First-principles data

When the (110) surface plane of Ga-I is calculated with r²SCAN+rVV10, the surface energy σ is 0.92 J/m². When Ga (Cmce) is measured, the mean surface energy is 0.767 J/m² (283 to 293 K). We ran r²SCAN on the (102) surface plane of Pd5AlP (space group P4/mmm) and found that its surface energy σ is 1.67 J/m². We ran r²SCAN on wolframite-type GaTaO4 (space group P2/c) and found that its magnetic moment is 0.00 μB per atom. When a substitutional Nb impurity at the Zr site in ZrTaN3 (space group Pnma) is calculated with a hydrogen-like model (on r²SCAN's band mass) (remark: a hydrogen-like estimate), the depth of the donor charge transition level from the CBM is 0.03 eV and the deepest defect energy level (above the VBM or below the CBM, whichever is closer) is 0.03 eV. When Ni5Ga3 (space group Cmmm) is calculated with r²SCAN, the elongation of the crystal's equilibrium form is 1.03, the equilibrium morphology flatness is 1.027, the weighted surface energy γ̄ (Wulff shape) is 1.67 J/m², the formation energy at a particle size of 5 nm is -0.201 eV/atom and the Wulff shape sphericity Ψ is 0.91. When a substitutional Ga impurity at the Ni site in O1-NiO2 is calculated with the study of a defect (r²SCAN+rVV10, against HSE06's band edges), the defect formation enthalpy at mid-gap E_F under the growth conditions most favourable to the defect is 1.59 eV. When SrLaGa3 (space group Cmcm) is calculated with r²SCAN+rVV10, the elongation of the crystal's equilibrium form is 1.01, the equilibrium morphology flatness is 2.18, the Wulff area ratio A_{hkl}/A_total for the dominant form is 48 %, the weighted surface energy γ̄ (Wulff shape) is 0.746 J/m², the formation energy at a particle size of 5 nm is -0.503 eV/atom and the Wulff shape sphericity Ψ is 0.82. When GdCoSi (space group Pnma) is calculated with r²SCAN, the maximum local magnetic moment is 7.06 Bohr magnetons, the net magnetization is 0.00 T and the absolute DOS spin polarization at E_F is 0.00 %. When K2AuBi (space group Cmcm) is calculated with r²SCAN, the modulus of elasticity in shear is 7 GPa and the E is 19 GPa. When NaSbClF3 (space group Pbca) is calculated with r²SCAN, the self-trapped hole level depth is 3.23 eV, the E_ST(h⁺) is 1.42 eV and the self-trapped hole (STH) migration energy is 0.436 eV. When NbFeAl (space group Amm2) is calculated with r²SCAN, the √⟨v_F²⟩ is 2.03 10⁵ m/s, the a-axis plasma frequency is 1.93 eV, the ħω_p,b is 1.98 eV and the ω_p,c is 2.17 eV. When Ca3SO6 (space group R-3) is calculated with r²SCAN, the formation energy from the elements is -2.42 eV/atom. We ran HSE on AgMg2GaS4 (space group I-42m) and found that its computed direct gap E_g^dir is 3.33 eV and its computed energy gap including spin-orbit interaction is 3.25 eV. When La3Ni6Al2 (space group Im-3m) is calculated with r²SCAN, the formation energy from the elements is -0.38 eV/atom. We ran DFT-LDA on the (112) surface of Zr2NiGe2 (space group C2/m) (no spin) and found that its vacuum work function is 4.59 eV. We ran r²SCAN+rVV10 on Bi3Te2Se (space group P-3m1) and found that its bulk modulus B_0 is 32 GPa. When Zr2NiAs2 (space group P63/mmc) is calculated with r²SCAN, the elongation of the crystal's equilibrium form is 1, the equilibrium morphology flatness is 1.06, the Wulff area ratio A_{hkl}/A_total for the dominant form is 55 %, the weighted surface energy γ̄ (Wulff shape) is 1.45 J/m², the formation energy at a particle size of 5 nm is -0.942 eV/atom and the Wulff shape sphericity Ψ is 0.95. We ran r²SCANh on In17Al18SnP36 (space group Pm) and found that its formation energy from the elements is -0.55 eV/atom. When Cl in an interstitial position in Ta3Ru5B2 (space group P4/mbm) is calculated with r²SCAN, the binding energy for single-Cl insertion is -5.09 eV, the excess volume of the cell with one added Cl atom over the pristine cell is 17.7 Å3 and the change in total magnetic moment of the cell on adding one Cl atom is 0.00 Bohr magnetons. When Ag2MoO4 (space group P-1) is calculated with derived from HSE06, and from the study of doping limits (r²SCAN, against HSE06's band edges), the separation of the n-type and p-type Fermi-level pinning energies is 0.72 eV. We ran r²SCAN on BaSrLuBiO6 (space group Pc) and found that its theoretical density is 7.79 g/cm³, its formation energy with respect to competing phases is 12 meV per atom and its cohesive energy E_c is 5.41 eV/atom. When the (001) surface of HgZnSe2 (space group P-4m2) is calculated with the study of adsorption in HSE06+D4 (starting from r²SCAN+rVV10's structures), the ΔE_ads(CO) at the HSE06-D4 level is -0.18 eV. We ran r²SCAN+rVV10 on Y2AsTe (space group R-3m) and found that its theoretical density is 5.92 g/cm³, its formation energy with respect to competing phases is 13 meV per atom, its cohesive energy E_c is 5.34 eV/atom and its density of states at the Fermi energy is 0.38 per eV per atom. When Sc3Tc (space group P63/mmc) is calculated with r²SCAN, the formation energy from the elements is -0.04 eV/atom. When Cs2(OH)Cl (space group P21/m) is calculated with HSE, the computed E_g is 5.22 eV. We ran HSE on Rb16MnFe15F48 (space group Fmmm) and found that its formation energy from the elements is -2.75 eV/atom. When SrIr2P2 (space group P3221) is calculated with r²SCAN, the theoretical density is 9.55 g/cm³, the formation energy with respect to competing phases is -101 meV per atom and the cohesive energy E_c is 5.59 eV/atom. We ran r²SCAN on a neutral vacancy on the N sublattice in EuNiN (space group P42/mmc) and found that its total magnetic moment change ΔM upon vacancy formation is 0.83 Bohr magnetons. When Sc3Zr2 (space group C2/m) is calculated with r²SCAN (remark: the magnetic order is undecided), the maximum local magnetic moment is 0.33 Bohr magnetons, the net magnetization is 0.13 T, the absolute DOS spin polarization at E_F is 2 % and the energy of the lowest non-ferromagnetic order relative to the ferromagnetic state is 1 meV per magnetic atom. When CuZn3InS5 (space group P1) is calculated with HSE, the magnetic moment is 0.00 μB per atom. When BiTiO3Cl (space group Pnma) is calculated with HSE, the formation energy from the elements is -2.07 eV/atom. We ran HSE on Mo3S3I (space group R-3) and found that its computed E_g is 0.00 eV. When Mo3S3I (R-3) is measured, the band gap is 0 eV (a metal, no gap).